When a neutral As-site vacancy (site 3 of 4) in Al3PAs2 (Pm) (calculated in a cell of 48 atoms) is calculated with MS1, the theoretical largest Eg near the Fermi energy is 0.970 eV and the theoretical highest occupied to lowest unoccupied eigenvalue gap is 0.535 eV.